Calculations on a neutral Pt vacancy defect (next to 2 Ag and 8 Pt) in tetragonal Pt8Ag intermetallic in I4/mmm (supercell size: 27 atoms) with HSE03 yield a density of states within about 0.4 eV of the Fermi energy of 0.823 states/eV per atom.
With PBEsol, we obtain for monoclinic Bi4P3Se in Pm a density of states within about 0.4 eV of the Fermi energy of 0.379 states/eV per atom.
Calculations on monoclinic Sr2Mg2Ag3AuZn2 in C2 with r2SCAN yield a density of states within about 0.4 eV of the Fermi energy of 0.458 states/eV per atom.
Calculations on rhombohedral lithium strontium iridium oxide LiSr3IrO6 in R-3c with vdW-DF yield a density of states within about 0.4 eV of the Fermi energy of 0.391 states/eV per atom, a spin polarisation in the vicinity of the Fermi level of -55.13 % and a maximum site-projected spin moment of 1.033 μ_B.
With HSE06, we obtain for Ag substituting for Ta in TaMoN in P4/nmm (1 in 8) a density of states within about 0.4 eV of the Fermi energy of 0.223 states/eV per atom.
With LDA, we obtain for cubic scandium copper oxide ScCu6O8 in Fm-3m a density of states within about 0.4 eV of the Fermi energy of 0.426 states/eV per atom.
Calculations on a Co atom occupying a Fe lattice site (site 1 of 2) in alpha-FeMoO4 (substitution level 1/4) with r2SCAN (remark: doubtful: the average over energy may be far from the value at the Fermi level itself, and can even change the other way) yield a density of states within about 0.4 eV of the Fermi energy of 0.287 states/eV per atom and a spin polarisation in the vicinity of the Fermi level of -99.89 %.
With HSE06, we obtain for a neutral Si vacancy defect (next to 5 Si, 1 Ti and 4 V) in orthorhombic titanium vanadium silicide TiV2Si6 in C222 (supercell size: 36 atoms) a density of states within about 0.4 eV of the Fermi energy of 0.331 states/eV per atom.
Calculations on TiTaB3 in Cmcm with HISS yield a density of states within about 0.4 eV of the Fermi energy of 0.139 states/eV per atom.
With PBEsol, we obtain for triclinic nickel platinum silicide Ni8PtSi3 in P-1 (middle impurity pair) a density of states within about 0.4 eV of the Fermi energy of 0.710 states/eV per atom.
Calculations on Pb substituting for Fe in FeSn2 in Fmmm (1 in 12) with LDA yield a density of states within about 0.4 eV of the Fermi energy of 0.743 states/eV per atom, a spin polarisation in the vicinity of the Fermi level of -3.61 %, a M_tot per cell of 1.371 μ_B and a maximum site-projected spin moment of 1.903 μ_B.
With PBEsol, we obtain for LaPrSc2Pt4Ge4 in C2/m a density of states within about 0.4 eV of the Fermi energy of 0.873 states/eV per atom, a spin polarisation in the vicinity of the Fermi level of 49.60 %, a maximum site-projected spin moment of 1.948 μ_B and an enthalpy of mixing ΔH_mix from the P-3m1 end members LaScPt2Ge2 and PrScPt2Ge2 of 0.910 meV/atom.
With r2SCAN, we obtain for a Hf atom occupying a Pt lattice site in cubic VPt3 intermetallic in Pm-3m (substitution level 1/24) a density of states within about 0.4 eV of the Fermi energy of 0.820 states/eV per atom, a spin polarisation in the vicinity of the Fermi level of 65.49 %, a M_tot per cell of 13.53 μ_B and a maximum site-projected spin moment of 1.877 μ_B.
Calculations on a neutral Hf vacancy defect (15-fold site) in trigonal hafnium molybdenum germanide Hf5Mo5Ge6 in P321 (supercell size: 32 atoms) with r2SCAN+SOC yield a density of states within about 0.4 eV of the Fermi energy of 0.554 states/eV per atom.
With WC, we obtain for a Te atom occupying an I lattice site (5-fold site) in monoclinic Ba4PoI4 in C2/m (substitution level 1/12) a density of states within about 0.4 eV of the Fermi energy of 0.527 states/eV per atom.
Calculations on monoclinic zirconium tantalum carbide ZrTaC in P2/m with HSE06 yield a density of states within about 0.4 eV of the Fermi energy of 0.444 states/eV per atom and an enthalpy of mixing ΔH_mix from the P-3m1 end members Zr2C and Ta2C of 45.14 meV/atom.